At the DFT-PBEsol level, the band of the antisymmetric C-H stretch of CH2 bonded to C and N (the lower in wavenumber of 2 such; one mode per cell) at the reacting site before the step O-H* + (O)2Hf(NEtMe)2* → (O)3Hf(NEtMe)* + HNEtMe (earlier: Hf(NEtMe)4 binds at O-H and loses NEtMe as HNEtMe, then the grafted group loses NEtMe as HNEtMe to another O-H) on amorphous SiO2 surface with 4.1 OH groups per nm² (1.5 nm² cell) (remark: such values missed their lab check in r2SCAN+rVV10; one small patch, and a learned potential made the glass) shows a harmonic wavenumber of 2885 cm-1.

At the rev-vdW-DF2 level, the band of the skeletal bend at N bonded to two C and Si (the higher in wavenumber of 2 such; one mode per cell) at the reacting site before the step O-H* + O-SiH2(NEt2)* → (O)2SiH2* + HNEt2 (earlier: SiH2(NEt2)2 binds at O-H and loses NEt2 as HNEt2) on amorphous InGaZnO4 with 6.9 OH per nm² (1.2 nm² cell) (remark: such values missed their lab check in r2SCAN+rVV10; one small patch, and a learned potential made the glass) shows a harmonic wavenumber of 483 cm-1.

At the rev-vdW-DF2 level, the band of the O-H stretch of weakly hydrogen-bonded OH bonded to two Hf (one mode per cell) at the reacting site after the step O-H* + O-HfCl3* → (O)2HfCl2* + HCl (earlier: HfCl4 binds at O-H and loses Cl as HCl) on amorphous HfO2 with 6.7 OH per nm² (1.2 nm² cell) (remark: such values missed their lab check in r2SCAN+rVV10; one small patch, and a learned potential made the glass; the product may have lower forms) shows a harmonic wavenumber of 3497 cm-1.

According to rev-vdW-DF2, the band of the antisymmetric C-H stretch of CH3 bonded to Si (6 modes per cell) at the reacting site after the step O-H* + SiMe3(NMe2) → O-SiMe3* + HNMe2 on OH-modified Si(111) with one Si–OH bond at every surface Si atom (1.2 nm² cell) (remark: an idealized termination; the product may have lower forms) has a harmonic wavenumber (intensity-weighted mean) of 3008 cm-1.

According to r²SCAN+rVV10, the band of the antisymmetric C-H stretch of CH2 bonded to C and Ru (2 modes per cell) at the reacting site after the step Ru(dmbd)(CO)3 → Ru(dmbd)(CO)2* + CO* (dmbd = 2,3-dimethylbutadiene) on bare molybdenum (110) substrate (1.1 nm² cell) (remark: such values missed their lab check in r2SCAN+rVV10; the product may have lower forms) has a harmonic wavenumber (intensity-weighted mean) of 3191 cm-1, an anharmonic wavenumber (Morse estimate) of 3061 cm-1 and a harmonic wavenumber with D in place of H of 2376 cm-1.

At the PBEsol at r²SCAN's lattice level, B on Ga's site next to interstitial N in wurtzite GaN (P63mc) (charge -1, Cs symmetry, local vibrational mode: the 2nd highest of 10, shared by the defect's N and B) shows a harmonic wavenumber of 894 cm-1.

According to r²SCAN+rVV10, the band of the Si-N stretch of NH2 bonded to Si (mixed with the motion of the slab's own bonds; the higher in wavenumber of 2 such; one mode per cell) at the reacting site after the step N-H* + HfCl4 → N-HfCl3* + HCl on amorphous Si3N4 surface terminated with 4.3 NH2 and 4.3 NH groups per nm² (1.2 nm² cell) (remark: such values missed their lab check in r2SCAN+rVV10; one small patch, and a learned potential made the glass; the product may have lower forms) has a harmonic wavenumber of 914 cm-1 and a harmonic wavenumber with D in place of H of 858 cm-1.

According to RPBE at r²SCAN's lattice, silicon on the zirconium site paired with germanium on the zirconium site in monoclinic ZrO2 (charge 0, C1 symmetry, local vibrational mode: the highest of 2, mainly a stretch of O-Si) (remark: its lab check passed, but had no case like this) has a harmonic wavenumber of 914 cm-1.